Computed values

compound & symmetry & system & functional & transverse strain along [1$\bar{1}$0] at 1% tensile strain [%] & transverse strain along [1$\bar{1}$0] at 2.5% tensile strain [%] & transverse strain along [1$\bar{1}$0] at 5% tensile strain [%] & transverse strain along [1$\bar{1}$0] at 7.5% tensile strain [%] & transverse strain along [1$\bar{1}$0] at 10% tensile strain [%] & transverse strain along [1$\bar{1}$0] at 12.5% tensile strain [%] \\
\hline
aluminium arsenide (AlAs) & F$\bar{4}$3m, No. 216 & [111] tensile test under a steady hydrostatic tensile preload of 2 GPa, otherwise free to deform, stress and strain zeroed after preloading & DFT (r2SCAN) & -0.2 & -0.4 & -0.7 & -1.0 & -1.2 & -1.3 \\